Computed values

At the r2SCAN meta-GGA level, Lu2NbVO8 (space group C2) (remark: doubtful) shows a conduction-band effective mass of 2.94 m_e.